Computed values

r2SCAN + a Boltzmann size-effect model gives Nb2SnC MAX phase (P63/mmc) ((0001) top surface, current in that plane and perpendicular to [11-20], single crystal with fully diffuse surfaces) (remark: not checked against measurements; its bulk resistivity comes from a calculation that missed its lab check) a film resistivity ρ at t = 5 nm, T = 295 K of 19.5 μΩ cm, a film resistivity ρ at t = 10 nm, T = 295 K of 16.8 μΩ cm and a film resistivity ρ at t = 20 nm, T = 295 K of 15.4 μΩ cm.
r2SCAN + a Boltzmann size-effect model predicts that hexagonal PdLi (P-6m2) (monocrystalline with (11-20) top facet, current flow in the plane of that facet and normal to [0001], zero surface specularity) (remark: not checked against measurements; its bulk resistivity comes from a calculation that missed its lab check) has a film resistivity ρ at t = 5 nm, T = 295 K of 15.7 μΩ cm, a film resistivity ρ at t = 10 nm, T = 295 K of 9.03 μΩ cm and a film resistivity ρ at t = 20 nm, T = 295 K of 5.56 μΩ cm.
r2SCAN + a Boltzmann size-effect model predicts that tetragonal Ni2LuGe2 (I4/mmm) ((100)-oriented single crystal, current direction [010], completely diffuse boundary scattering at the surfaces) (remark: not checked against measurements; its bulk resistivity comes from a calculation that missed its lab check) has a film resistivity ρ at t = 5 nm, T = 295 K of 43.7 μΩ cm, a film resistivity ρ at t = 10 nm, T = 295 K of 36.8 μΩ cm and a film resistivity ρ at t = 20 nm, T = 295 K of 33.4 μΩ cm.
r2SCAN + a Boltzmann size-effect model predicts that SrNi2Ge (P63/mmc) ((10-11) top surface, current in that plane and perpendicular to [-12-10], single crystal with fully diffuse surfaces) (remark: not checked against measurements; its bulk resistivity comes from a calculation that missed its lab check) has a film resistivity ρ at t = 5 nm, T = 295 K of 209 μΩ cm, a film resistivity ρ at t = 10 nm, T = 295 K of 148 μΩ cm and a film resistivity ρ at t = 20 nm, T = 295 K of 115 μΩ cm.
r2SCAN + a Boltzmann size-effect model gives A15 AlMo3 ((111)-oriented single crystal, current direction [10-1], completely diffuse boundary scattering at the surfaces) (remark: not checked against measurements; its bulk resistivity comes from a calculation that missed its lab check) a film resistivity ρ at t = 5 nm, T = 295 K of 33.3 μΩ cm, a film resistivity ρ at t = 10 nm, T = 295 K of 27.0 μΩ cm and a film resistivity ρ at t = 20 nm, T = 295 K of 24.0 μΩ cm.
r2SCAN + a Boltzmann size-effect model gives tetragonal Pt2Si (diplatinum silicide) (I4/mmm) ((001)-oriented single crystal, current direction [100], completely diffuse boundary scattering at the surfaces) (remark: not checked against measurements; its bulk resistivity comes from a calculation that missed its lab check) a film resistivity ρ at t = 5 nm, T = 295 K of 30.3 μΩ cm, a film resistivity ρ at t = 10 nm, T = 295 K of 17.6 μΩ cm and a film resistivity ρ at t = 20 nm, T = 295 K of 10.9 μΩ cm.
PBEsol + a Boltzmann size-effect model predicts that cubic Rh3Ti (Pm-3m) (monocrystalline, zero surface specularity, mean over crystallographic orientations) (remark: not checked against measurements; its bulk resistivity comes from a calculation that missed its lab check) has a film resistivity ρ at t = 5 nm, T = 295 K of 18.3 μΩ cm, a film resistivity ρ at t = 10 nm, T = 295 K of 14.8 μΩ cm, a film resistivity ρ at t = 20 nm, T = 295 K of 12.9 μΩ cm and a film resistivity ρ at t = 50 nm, T = 295 K of 11.8 μΩ cm.
RPBE + a Boltzmann size-effect model predicts that tetragonal Ni2B (dinickel boride) (I4/mcm) (monocrystalline, zero surface specularity, mean over crystallographic orientations) (remark: not checked against measurements; its bulk resistivity comes from a calculation that missed its lab check) has a film resistivity ρ at t = 5 nm, T = 295 K of 18.3 μΩ cm, a film resistivity ρ at t = 10 nm, T = 295 K of 14.0 μΩ cm, a film resistivity ρ at t = 20 nm, T = 295 K of 11.8 μΩ cm and a film resistivity ρ at t = 50 nm, T = 295 K of 10.4 μΩ cm.
r2SCAN + a Boltzmann size-effect model gives half-Heusler SnAuMg (monocrystalline, zero surface specularity, mean over crystallographic orientations) (remark: not checked against measurements; its bulk resistivity comes from a calculation that missed its lab check) a film resistivity ρ at t = 5 nm, T = 295 K of 18.2 μΩ cm, a film resistivity ρ at t = 10 nm, T = 295 K of 13.1 μΩ cm, a film resistivity ρ at t = 20 nm, T = 295 K of 10.2 μΩ cm and a film resistivity ρ at t = 50 nm, T = 295 K of 8.41 μΩ cm.
r2SCAN + a Boltzmann size-effect model predicts that ScNi2Ga (Fm-3m) ((110) top surface, current along [1-10], single crystal with fully diffuse surfaces) (remark: not checked against measurements; its bulk resistivity comes from a calculation that missed its lab check) has a film resistivity ρ at t = 5 nm, T = 295 K of 35.9 μΩ cm, a film resistivity ρ at t = 10 nm, T = 295 K of 28.3 μΩ cm and a film resistivity ρ at t = 20 nm, T = 295 K of 24.7 μΩ cm.
r2SCAN + a Boltzmann size-effect model predicts that D03 AlCu3 (monocrystalline with (111) top facet, current flow in the plane of that facet and normal to [10-1], zero surface specularity) (remark: not checked against measurements; its bulk resistivity comes from a calculation that missed its lab check; the phonons aren't converged; the lattice has imaginary phonons at 295 K in one or more functionals) has a film resistivity ρ at t = 5 nm, T = 295 K of 12.2 μΩ cm, a film resistivity ρ at t = 10 nm, T = 295 K of 8.30 μΩ cm and a film resistivity ρ at t = 20 nm, T = 295 K of 6.20 μΩ cm.
r2SCAN + a Boltzmann size-effect model gives breithauptite (nickel monoantimonide) (monocrystalline with (10-11) top facet, current flow in the plane of that facet and normal to [-12-10], zero surface specularity) (remark: not checked against measurements; its bulk resistivity comes from a calculation that missed its lab check) a film resistivity ρ at t = 5 nm, T = 295 K of 17.9 μΩ cm, a film resistivity ρ at t = 10 nm, T = 295 K of 13.3 μΩ cm and a film resistivity ρ at t = 20 nm, T = 295 K of 10.9 μΩ cm.
RPBE + a Boltzmann size-effect model gives B2 PdLu (monocrystalline, zero surface specularity, mean over crystallographic orientations) (remark: not checked against measurements; its bulk resistivity comes from a calculation that missed its lab check) a film resistivity ρ at t = 5 nm, T = 295 K of 16.6 μΩ cm, a film resistivity ρ at t = 10 nm, T = 295 K of 12.2 μΩ cm, a film resistivity ρ at t = 20 nm, T = 295 K of 9.91 μΩ cm and a film resistivity ρ at t = 50 nm, T = 295 K of 8.59 μΩ cm.
r2SCAN + a Boltzmann size-effect model gives half-Heusler PdMgSb ((111)-oriented single crystal, current direction [10-1], completely diffuse boundary scattering at the surfaces) (remark: not checked against measurements; its bulk resistivity comes from a calculation that missed its lab check) a film resistivity ρ at t = 5 nm, T = 295 K of 23.2 μΩ cm, a film resistivity ρ at t = 10 nm, T = 295 K of 16.5 μΩ cm and a film resistivity ρ at t = 20 nm, T = 295 K of 13.2 μΩ cm.
RPBE + a Boltzmann size-effect model predicts that YMgCu4 (F-43m) (averaged over orientations, single crystal with fully diffuse surfaces) (remark: not checked against measurements; its bulk resistivity comes from a calculation that missed its lab check) has a film resistivity ρ at t = 5 nm, T = 295 K of 26.8 μΩ cm, a film resistivity ρ at t = 10 nm, T = 295 K of 20.3 μΩ cm, a film resistivity ρ at t = 20 nm, T = 295 K of 16.8 μΩ cm and a film resistivity ρ at t = 50 nm, T = 295 K of 14.8 μΩ cm.
r2SCAN + a Boltzmann size-effect model gives body-centered cubic elemental tantalum ((111)-oriented single crystal, current direction [10-1], completely diffuse boundary scattering at the surfaces) a film resistivity ρ at t = 5 nm, T = 295 K of 17.9 μΩ cm, a film resistivity ρ at t = 10 nm, T = 295 K of 15.8 μΩ cm and a film resistivity ρ at t = 20 nm, T = 295 K of 14.8 μΩ cm.
r2SCAN + a Boltzmann size-effect model predicts that hexagonal Pd5Sr (P6/mmm) (monocrystalline with (10-11) top facet, current flow in the plane of that facet and normal to [-12-10], zero surface specularity) (remark: not checked against measurements; its bulk resistivity comes from a calculation that missed its lab check) has a film resistivity ρ at t = 5 nm, T = 295 K of 35.3 μΩ cm, a film resistivity ρ at t = 10 nm, T = 295 K of 27.3 μΩ cm and a film resistivity ρ at t = 20 nm, T = 295 K of 23.3 μΩ cm.
r2SCAN + a Boltzmann size-effect model gives B19 IrW (Pmma) (monocrystalline with (101) top facet, current flow in the plane of that facet and normal to [010], zero surface specularity) (remark: not checked against measurements; its bulk resistivity comes from a calculation that missed its lab check) a film resistivity ρ at t = 5 nm, T = 295 K of 21.5 μΩ cm, a film resistivity ρ at t = 10 nm, T = 295 K of 16.6 μΩ cm and a film resistivity ρ at t = 20 nm, T = 295 K of 14.0 μΩ cm.
r2SCAN + a Boltzmann size-effect model gives CrB-type calcium monosilicide ((111)-oriented single crystal, current direction [1-10], completely diffuse boundary scattering at the surfaces) (remark: not checked against measurements; its bulk resistivity comes from a calculation that missed its lab check) a film resistivity ρ at t = 5 nm, T = 295 K of 121 μΩ cm, a film resistivity ρ at t = 10 nm, T = 295 K of 92.1 μΩ cm and a film resistivity ρ at t = 20 nm, T = 295 K of 76.3 μΩ cm.
RPBE + a Boltzmann size-effect model gives tetragonal Co2YSi2 (I4/mmm) (monocrystalline, zero surface specularity, mean over crystallographic orientations) (remark: not checked against measurements; its bulk resistivity comes from a calculation that missed its lab check) a film resistivity ρ at t = 5 nm, T = 295 K of 30.8 μΩ cm, a film resistivity ρ at t = 10 nm, T = 295 K of 23.6 μΩ cm, a film resistivity ρ at t = 20 nm, T = 295 K of 19.7 μΩ cm and a film resistivity ρ at t = 50 nm, T = 295 K of 17.4 μΩ cm.
r2SCAN + a Boltzmann size-effect model gives WAlB (Cmcm) ((111) top surface, current in that plane and perpendicular to [10-1], single crystal with fully diffuse surfaces) (remark: not checked against measurements; its bulk resistivity comes from a calculation that missed its lab check) a film resistivity ρ at t = 5 nm, T = 295 K of 120 μΩ cm, a film resistivity ρ at t = 10 nm, T = 295 K of 89.1 μΩ cm and a film resistivity ρ at t = 20 nm, T = 295 K of 72.3 μΩ cm.
r2SCAN + SOC + a Boltzmann size-effect model predicts that TiPt8 (I4/mmm) (averaged over orientations, single crystal with fully diffuse surfaces) (remark: not checked against measurements; its bulk resistivity comes from a calculation that missed its lab check) has a film resistivity ρ at t = 5 nm, T = 295 K of 27.8 μΩ cm, a film resistivity ρ at t = 10 nm, T = 295 K of 23.1 μΩ cm, a film resistivity ρ at t = 20 nm, T = 295 K of 20.7 μΩ cm and a film resistivity ρ at t = 50 nm, T = 295 K of 19.3 μΩ cm.
r2SCAN + a Boltzmann size-effect model gives Li5Ni3N3 (P-62m) ((10-11) top surface, current in that plane and perpendicular to [-12-10], single crystal with fully diffuse surfaces) (remark: not checked against measurements; its bulk resistivity comes from a calculation that missed its lab check) a film resistivity ρ at t = 5 nm, T = 295 K of 478 μΩ cm, a film resistivity ρ at t = 10 nm, T = 295 K of 252 μΩ cm and a film resistivity ρ at t = 20 nm, T = 295 K of 140 μΩ cm.
r2SCAN + a Boltzmann size-effect model gives B2 GaRu (Pm-3m) ((001)-oriented single crystal, current direction [100], completely diffuse boundary scattering at the surfaces) (remark: not checked against measurements; its bulk resistivity comes from a calculation that missed its lab check) a film resistivity ρ at t = 5 nm, T = 295 K of 14.9 μΩ cm, a film resistivity ρ at t = 10 nm, T = 295 K of 12.5 μΩ cm and a film resistivity ρ at t = 20 nm, T = 295 K of 11.4 μΩ cm.